Computed values

* orthorhombic intermetallic Ba2Au4ZnGa3 [C222], Al dopant on a Ga site (AlGa) (4-fold site), 1 in 9: vdW-DF-cx density of states within about 0.4 eV of the Fermi level 0.528 states/eV per atom
* monoclinic barium tungstate (BaWO4) [C2/c], Si dopant on an O site (SiO), 1 in 16: WC (remark: doubtful: it includes the strain energy of another functional's geometry) substitution energy 7.37 eV
* orthorhombic intermetallic CaAg2Sn [Pmmn]: LDA (remark: doubtful: it includes the strain energy of another functional's geometry) formation energy -0.39 eV/atom
* ZrNi2In5 [C2/m], Co substituting for Ni, 1 in 8: HSE06 substitution energy 1.38 eV